{"compound": "FNbO7SbTa", "space_group": "Amm2", "method": "SCAN+rVV10", "hole effective mass m_h* harmonically averaged over directions [m_0]": 2.164}
{"compound": "BaCd2Cs2Te4", "space_group": "C2/m", "method": "PET-OMat-S (machine-learned potential)", "remark": "without LO-TO splitting", "maximum zone-center phonon frequency (no LO-TO splitting) [1/cm]": 151}
{"compound": "BeMgP4Si2", "space_group": "I-4", "system": "Sb-for-Si substitution (site 2 of 2), 1 in 10", "method": "PBEsol", "substitution energy [eV]": 1.82}
{"compound": "AuGa4La2Rh3", "space_group": "P-4m2", "system": "neutral O interstitial defect, 30-atom cell, from the pure elements", "method": "HSE06", "remark": "doubtful: it includes the strain energy of another functional's geometry", "formation energy E_f [eV]": -2.81}
{"compound": "chalcopyrite cadmium silicon diphosphide", "experiment": "Debye temperature = 282 K (chalcopyrite)", "method": "HSE06", "elastic stiffness constant C44 [GPa]": 58.84, "isotropic Poisson ratio (VRH)": 0.279, "longitudinal wave velocity of the polycrystalline aggregate [km s⁻¹]": 5.990, "polycrystalline shear wave velocity [km s⁻¹]": 3.318, "Debye temperature from elastic constants [K]": 397.6}
{"compound": "Ag2Cu21Ir", "space_group": "P2/m", "method": "PBEsol", "formation enthalpy [eV/atom]": 0.06}
{"compound": "LaIrZn", "space_group": "P-6m2", "system": "(11-20) surface, 8.6 Å film", "method": "GAM", "theoretical VBM–CBM gap [eV]": 0.00}
{"compound": "LaB2", "space_group": "P6/mmm", "method": "PBEsol", "density of states within about 0.4 eV of the Fermi energy [states/eV per atom]": 0.572, "Hill-averaged shear modulus G_H [GPa]": 79.23, "E_VRH [GPa]": 198.1, "elastic stiffness constant C11 [GPa]": 190.2, "elastic stiffness constant C12 [GPa]": 89.69, "elastic stiffness constant C13 [GPa]": 91.45}
{"compound": "ErGe2Mn2", "space_group": "I4/mmm", "method": "r2SCAN", "remark": "doubtful", "atomic volume [Å³/atom]": 18.5}
{"compound": "HfMgZn2", "space_group": "P4/mmm", "method": "PET-OMat-S (machine-learned potential)", "atomic volume [Å³/atom]": 17.8}
{"compound": "Cu2Fe4Ni3Pt3", "space_group": "I4/mmm", "method": "GAM", "theoretical VBM–CBM gap [eV]": 0.00}
{"compound": "MgBe2Te3", "space_group": "Cc", "system": "(010) surface, 18.9 Å film", "method": "r2SCAN", "ionization potential [eV]": 5.53}
{"compound": "CSi8Sn", "space_group": "Cm", "system": "(010) facet, 7.4 Å film", "method": "r2SCAN", "work function φ [eV]": 4.96}
{"compound": "ordered CdSn0.5Ge0.5As2", "space_group": "I-42m", "system": "(100) facet, 5.9 Å film", "method": "LDA", "conduction band minimum below the vacuum level [eV]": 4.73}
{"compound": "ordered Ba2As0.5P0.5", "space_group": "P4/mmm", "system": "(101) facet, 13.2 Å film", "method": "r2SCAN", "surface energy γ [J m-2]": 0.39}
{"compound": "BiInSe3", "space_group": "Pnma", "system": "(100) facet, 4.9 Å film", "method": "r2SCAN", "conduction band minimum below the vacuum level [eV]": 4.73}